DFT results

* SrPaCl6 [C2/m]: r2SCAN+rVV10 shifted to the HSE06 gap refractive index at 589 nm (along b) 1.68, refractive index at 589 nm (at 28° from c) 1.71, refractive index at 589 nm (at 43° from a) 1.72